| crystal | symmetry | case | theory | remark | result | observed |
|---|---|---|---|---|---|---|
| InGaAl4P6 | C222 | +1.5% uniaxial strain along [010], other dimensions held | DFT-PBEsol | - | harmonic average of the effective mass of holes over crystal directions 0.287 m_e; strain energy per atom 1.698 meV atom⁻¹; applied uniaxial stress (σ > 0 for tension) 1.775 GPa | - |
| pre-perovskite PbTiO3 | I4/m | +1% uniaxial strain along [110] | optB88-vdW | doubtful | harmonic average of the effective mass of holes over crystal directions 1.387 m_e | - |
| orthorhombic ordered Ge₀.₅Si₀.₅O₂ | Cmmm | - | GLLB-SC | - | harmonic average of the effective mass of holes over crystal directions 1.567 m_e | - |
| monoclinic Al₃B₅N₈ | Cm | -2% uniaxial strain along [100] | optB88-vdW | - | harmonic average of the effective mass of holes over crystal directions 0.772 m_e | - |
| α-Li₂O | - | - | PBE+D3(BJ) | - | harmonic average of the effective mass of holes over crystal directions 1.357 m_e; shear modulus (VRH average) 78.71 GPa; E_VRH 183.6 GPa; elastic constant C11 221.0 GPa; elastic constant C12 26.87 GPa | Young's modulus = 140 GPa (ceramic), C11 = 216 GPa, C12 = 25 GPa |
| monoclinic ordered In₀.₂₅Al₀.₇₅N | Cm | on the lattice of GaAl3N4 | SCAN | - | harmonic average of the effective mass of holes over crystal directions 0.747 m_e | - |
| cubic double perovskite Ba₂YNbO₆ | - | +2% biaxial strain in the (111) plane, other dimensions held | DFT (LDA) | doubtful: the result may have an error that comes from the set-up or the analysis | harmonic average of the effective mass of holes over crystal directions 1.476 m_e | - |
| Ba2ZrTiO6 | P4/mmm | +3.6% shear strain between [100] and [001] | DFT-PBEsol | doubtful | harmonic average of the effective mass of holes over crystal directions 1.239 m_e | - |